- hydroxylated monoclinic ZrO$_2$($\bar{1}$11) surface (4.5 bridging OH/nm²), surface Zr atom (bonded to 6 O, and to C of the adsorbate; 1.6 Å below the adsorbate-free surface's top heavy atom) beside the adsorbed product of the step OH* + aniline → NHPh* + H2O, coverage 0.75 per nm²: HSE06 ΔSCF on r2SCAN+rVV10 geometries (remark: its lab check passed, but had no case like this; the product may have lower forms; less sure for a transition metal in a compound) E$_B$(Zr 3d5/2) − E$_B$(substrate Zr 3d5/2) -0.36 eV
- α-SiO$_2$(0001) (quartz) with 9.7 geminal Si–OH groups per nm², Zr atom (in C12H33N4Zr; bonded to 4 N, and to O of the surface) of reacted Zr(NEtMe)4 (turned into C12H33N4Zr (with H from the slab, on O)), coverage 0.70 per nm²: r2SCAN ΔSCF on r2SCAN+rVV10 geometries (remark: not checked against measurements; other products may be lower; less sure for a transition metal in a compound) core-level Zr 3d5/2 binding-energy shift (relative to Zr bonded to 4 N in gaseous Zr(NEtMe)4) 0.56 eV, initial-state part of the Zr 3d5/2 shift (relative to Zr bonded to 4 N in gaseous Zr(NEtMe)4) 1.15 eV, final-state (screening) part of the Zr 3d5/2 shift (relative to Zr bonded to 4 N in gaseous Zr(NEtMe)4) -0.59 eV